First-principles data

When tetragonal ordered PtSe$_{0.5}$S$_{0.5}$ (P4$_2$, #77) is calculated with SCAN (remark: doubtful: it includes the strain energy of another functional's geometry), the excess enthalpy over a mechanical mixture of P42/m PtS and P42/m PtSe is 31.95 meV/atom.